Computed values

Compound  System  Functional  Remark  Result
the aqueous equilibrium [Au(C3H4N2)(H2O)]⁺ + C3H4N2 ⇌ [Au(C3H4N2)2]⁺ + H2O  ligand, in any protonation state: imidazole  r2SCAN-D4/SMD//B3LYP-D4 with 12 explicit outer waters  the same calculation in ωB97M-V/SMD missed its lab check; the method's mean absolute error on like measurements is 2.9 log units  log₁₀ K_bind (25 °C) 10.4
formation of [CeF4(H2O)3]⁻ from [CeF3(H2O)4] and F⁻ in water with release of H2O  -  LC-ωPBE-D3(BJ)/SMD//B3LYP-D4 with no outer waters  the same calculation in ωB97M-V/SMD missed its lab check; the method's mean absolute error on like measurements is 10.4 log units  log₁₀ K_bind (25 °C) 9.3
complexation reaction [Rh(H2O)6]³⁺ + C2O4²⁻ = [Rh(C2O4)(H2O)4]⁺ + 2 H2O in water  ligand, in any protonation state: oxalate  ωB97M-V/SMD//B3LYP-D4 with 12 explicit outer waters plus a DLPNO-CCSD(T) correction found without them  the same calculation in ωB97M-V/SMD missed its lab check; the method's mean absolute error on like measurements is 2.3 log units  log₁₀ K_bind (25 °C) 20.2
the aqueous equilibrium [In(H2PO4)2(H2O)4]⁺ + H2PO4⁻ ⇌ [In(H2PO4)3(H2O)3] + H2O  ligand, in any protonation state: phosphate  ωB97M-V/C-PCM//B3LYP-D4 with no outer waters  the same calculation in ωB97M-V/SMD missed its lab check  log₁₀ K_bind (25 °C) 14.6
reaction [Co(C3H4N2)(H2O)5]³⁺ + C3H4N2 ⇌ [Co(C3H4N2)2(H2O)4]³⁺ + H2O in aqueous solution  ligand, in any protonation state: imidazole  ωB97M-V/SMD//B3LYP-D4 with 12 explicit outer waters  this method missed its lab check; the method's mean absolute error on like measurements is 2.5 log units; a species may have a lower form  log₁₀ K_bind (25 °C) 2.6; ΔG° of reaction at 25 °C -15.0 kJ/mol
aqueous-phase ligand substitution [Zn(H2O)6]²⁺ + C7H4O3²⁻ → [Zn(C7H4O3)(H2O)4] + 2 H2O  ligand, in any protonation state: salicylate  ωB97M-V/SMD//B3LYP-D4 with no outer waters  this method missed its lab check; the method's mean absolute error on like measurements is 9.3 log units  log₁₀ K_bind (25 °C) 18.4; ΔG° of reaction at 25 °C -104.8 kJ/mol
formation of [V(SO4)(H2O)5]⁺ and H2O from [V(H2O)6]³⁺ and SO4²⁻ in aqueous solution  ligand, in any protonation state: sulfate  r2SCAN-D4/SMD//B3LYP-D4 with no outer waters  the same calculation in ωB97M-V/SMD missed its lab check; the method's mean absolute error on like measurements is 10.1 log units  log₁₀ K_bind (25 °C) 21.6
the aqueous equilibrium [Fe(C6H4O2)2(H2O)2]⁻ + C6H4O2²⁻ ⇌ [Fe(C6H4O2)3]³⁻ + 2 H2O  ligand, in any protonation state: catecholate  ωB97M-V/SMD//B3LYP-D4 with no outer waters  this method missed its lab check; the method's mean absolute error on like measurements is 9.3 log units  log₁₀ K_bind (25 °C) 20.2; ΔG° of reaction at 25 °C -115.3 kJ/mol
conversion of aqueous [Mn(C3H4N2)(H2O)5]²⁺ to [Mn(C3H4N2)2(H2O)5]²⁺ by uptake of one C3H4N2  ligand, in any protonation state: pyrazole  PBE0-D3(BJ)/SMD//B3LYP-D4 with no outer waters  the same calculation in ωB97M-V/SMD missed its lab check; the method's mean absolute error on like measurements is 10.0 log units  log₁₀ K_bind (25 °C) -3.2
aqueous reaction [Ce(H2O)8]3+ + C2H4O7P24- ⇄ [Ce(C2H4O7P2)(H2O)4]- + 4 H2O  ligand, in any protonation state: 1-hydroxyethane-1,1-diphosphonate  r2SCAN-D4/SMD//B3LYP-D4 with 12 explicit outer waters  the same calculation in ωB97M-V/SMD missed its lab check; the method's mean absolute error on like measurements is 2.9 log units; Ce's f orbital was held fixed, which can move it by several kJ/mol  log₁₀ K_bind (25 °C) 18.1
reaction of [Co(H2O)6]²⁺ with C10H8N2 in water to give [Co(C10H8N2)(H2O)4]²⁺ and 2 H2O  ligand, in any protonation state: 2,2′-bipyridine  r2SCAN-D4/SMD//B3LYP-D4 with no outer waters  the same calculation in ωB97M-V/SMD missed its lab check; the method's mean absolute error on like measurements is 10.1 log units  log₁₀ K_bind (25 °C) 11.5
the aqueous equilibrium [Au(C3H4N2)(OH)] + C3H3N2⁻ ⇌ [Au(C3H3N2)2]⁻ + H2O  ligand, in any protonation state: pyrazole  r2SCAN-D4/SMD//B3LYP-D4 with no outer waters  the same calculation in ωB97M-V/SMD missed its lab check; the method's mean absolute error on like measurements is 10.1 log units  log₁₀ K_bind (25 °C) 13.1
solution equilibrium [Ga(C2H8N2)2(H2O)2]^3+ + C2H8N2 <=> [Ga(C2H8N2)3]^3+ + 2 H2O with water as the solvent  ligand, in any protonation state: ethylenediamine  PBE0-D3(BJ)/SMD//B3LYP-D4 with no outer waters  the same calculation in ωB97M-V/SMD missed its lab check; the method's mean absolute error on like measurements is 10.0 log units  log₁₀ K_bind (25 °C) 15.8
the aqueous equilibrium [Hg(C2O4)(H2O)3] + C2O4²⁻ ⇌ [Hg(C2O4)2(H2O)3]²⁻  ligand, in any protonation state: oxalate  r2SCAN-D4/SMD//B3LYP-D4 with 12 explicit outer waters  the same calculation in ωB97M-V/SMD missed its lab check; the method's mean absolute error on like measurements is 2.9 log units  log₁₀ K_bind (25 °C) 2.2
formation of [Y(C2H3O2)2(H2O)5]⁺ from [Y(C2H3O2)(H2O)6]²⁺ and C2H3O2⁻ with release of H2O in aqueous solution  ligand, in any protonation state: acetate  PBE0-D3(BJ)/SMD//B3LYP-D4 with no outer waters  the same calculation in ωB97M-V/SMD missed its lab check; the method's mean absolute error on like measurements is 10.0 log units  log₁₀ K_bind (25 °C) 7.1
aqueous equilibrium [Cu(CN)(H2O)3] + CN⁻ ⇌ [Cu(CN)2(H2O)]⁻ + 2 H2O  ligand, in any protonation state: cyanide  PBE0-D3(BJ)/SMD//B3LYP-D4 with no outer waters  the same calculation in ωB97M-V/SMD missed its lab check; the method's mean absolute error on like measurements is 10.0 log units  log₁₀ K_bind (25 °C) 17.5